With r²SCAN, we obtain for vanadium on an aluminum site at an antiphase domain boundary lying on (110) in Al1 Rh1 in Pm-3m (with a shift of 1/2[1-11], after sliding sideways from the ideal structure) (remark: not checked against measurements; the guest's magnetic state differs between sites) a segregation energy (on the site nearest the fault plane, negative if bound) of -0.326 eV.